Calculated properties

## LiNa<sub>5</sub>Si<sub>2</sub>O<sub>7</sub> [P1]
r2SCAN meta-GGA results
crystal density: 2.60 g/cm3
ΔE vs. competing phases: 56 meV/atom
cohesive energy E<sub>c</sub>: 4.79 eV atom⁻¹

## Cr<sub>5</sub>KTe<sub>8</sub> [C2/m]
r2SCAN meta-GGA results
crystal density: 5.67 g/cm3
ΔE vs. competing phases: -4 meV/atom
cohesive energy E<sub>c</sub>: 3.17 eV atom⁻¹
electronic density of states at the Fermi level N(E<sub>F</sub>): 0.20 per eV per atom

## LuYB<sub>2</sub>O<sub>6</sub> [R-3]
DFT (PBE) results
crystal density: 5.35 g/cm3
ΔE vs. competing phases: 12 meV/atom
cohesive energy E<sub>c</sub>: 7.03 eV atom⁻¹

## Pt<sub>2</sub>KCsTe<sub>4</sub> [Cm]
r2SCAN+rVV10 results
crystal density: 6.94 g/cm3
ΔE vs. competing phases: 76 meV/atom
cohesive energy E<sub>c</sub>: 3.68 eV atom⁻¹

## VBO<sub>4</sub> [R-3]
r2SCAN meta-GGA results
crystal density: 1.76 g/cm3
ΔE vs. competing phases: 33 meV/atom
cohesive energy E<sub>c</sub>: 6.14 eV atom⁻¹

## V<sub>5</sub>F<sub>12</sub> [P3]
r2SCAN+U results
crystal density: 3.75 g/cm3
electronic density of states at the Fermi level N(E<sub>F</sub>): 0.512 per eV per atom

## RuFeSb [F-43m]
r2SCAN+rVV10 results
crystal density: 8.62 g/cm3
ΔE vs. competing phases: 154 meV/atom
cohesive energy E<sub>c</sub>: 4.80 eV atom⁻¹
electronic density of states at the Fermi level N(E<sub>F</sub>): 0.29 per eV per atom

## Fe<sub>4</sub>Ba<sub>4</sub>O<sub>9</sub> [Cmm2]
r2SCAN+U results
crystal density: 5.78 g/cm3

## K3AuH5 [I4/mcm]
DFT (PBEsol) results
crystal density: 3.34 g/cm3
electronic density of states at the Fermi level N(E<sub>F</sub>): 0.16 per eV per atom

## CsFe<sub>2</sub>O<sub>4</sub>H [P2<sub>1</sub>]
DFT (PBE) results
crystal density: 3.47 g/cm3
ΔE vs. competing phases: 6 meV/atom
cohesive energy E<sub>c</sub>: 4.52 eV atom⁻¹

## FeO(OH)·H<sub>2</sub>O [Cm]
r2SCAN+U+rVV10 results
crystal density: 3.31 g/cm3
ΔE vs. competing phases: 110 meV/atom
measured: Fe(OH)3 (phase not stated): density 3.12 g/cm³

## RhMoTa<sub>2</sub> [Fm-3m]
r2SCAN meta-GGA results
crystal density: 14.37 g/cm3
cohesive energy E<sub>c</sub>: 7.08 eV atom⁻¹
electronic density of states at the Fermi level N(E<sub>F</sub>): 0.81 per eV per atom

## Mn<sub>5</sub>MgTe<sub>8</sub> [P-3m1]
HSE06 hybrid DFT results
crystal density: 5.61 g/cm3

## barium monoferrite (BaFe<sub>2</sub>O<sub>4</sub>) [P6<sub>3</sub>22]
r2SCAN+U results
crystal density: 4.56 g/cm3
ΔE vs. competing phases: -27 meV/atom
measured: BaFe2O4 (hexagonal, P63/mmc): density 4.78 g/cm³ (298 K, X-ray)

## GaHg<sub>3</sub>Ti<sub>5</sub> [P6<sub>3</sub>/mcm]
DFT (PBE) results
crystal density: 9.25 g/cm3
cohesive energy E<sub>c</sub>: 3.37 eV atom⁻¹
electronic density of states at the Fermi level N(E<sub>F</sub>): 1.37 per eV per atom

## ordered In<sub>0.5</sub>Al<sub>0.5</sub>I<sub>2</sub> [I4<sub>1</sub>/a]
optB86b-vdW results
crystal density: 4.45 g/cm3
ΔE vs. competing phases: 34 meV/atom

## MnSrF<sub>6</sub> [R-3m]
r2SCAN+U results
crystal density: 4.30 g/cm3
ΔE vs. competing phases: -149 meV/atom
measured: density 4.43 g/cm³ (BaGeF6 type, powder, X-ray density)

## WNbKO<sub>6</sub> [Pmn2<sub>1</sub>]
r2SCAN meta-GGA results
crystal density: 5.56 g/cm3
ΔE vs. competing phases: 37 meV/atom
cohesive energy E<sub>c</sub>: 6.15 eV atom⁻¹

## Rb2Au2Zn [Cmcm]
r2SCAN meta-GGA results
crystal density: 6.35 g/cm3
cohesive energy E<sub>c</sub>: 2.21 eV atom⁻¹
electronic density of states at the Fermi level N(E<sub>F</sub>): 0.03 per eV per atom

## AlIrNiMn [F-43m]
r2SCAN meta-GGA results
crystal density: 10.57 g/cm3
cohesive energy E<sub>c</sub>: 5.30 eV atom⁻¹
electronic density of states at the Fermi level N(E<sub>F</sub>): 0.233 per eV per atom

## Hf<sub>3</sub>GdH<sub>8</sub> [Pm-3m]
r2SCAN meta-GGA results
crystal density: 10.33 g/cm3
ΔE vs. competing phases: 22 meV/atom
cohesive energy E<sub>c</sub>: 4.05 eV atom⁻¹
electronic density of states at the Fermi level N(E<sub>F</sub>): 0.25 per eV per atom

## Ni<sub>2</sub>Co<sub>3</sub>Y [P6/mmm]
DFT (PBE) results
crystal density: 7.73 g/cm3
ΔE vs. competing phases: 40 meV/atom
cohesive energy E<sub>c</sub>: 4.99 eV atom⁻¹
electronic density of states at the Fermi level N(E<sub>F</sub>): 1.30 per eV per atom

## Ca5Lu3As6 [R3]
r2SCAN meta-GGA results
crystal density: 5.85 g/cm3
ΔE vs. competing phases: 64 meV/atom
cohesive energy E<sub>c</sub>: 4.31 eV atom⁻¹
electronic density of states at the Fermi level N(E<sub>F</sub>): 0.41 per eV per atom

## NdHO [P-62m]
r2SCAN meta-GGA results
crystal density: 7.34 g/cm3
ΔE vs. competing phases: -62 meV/atom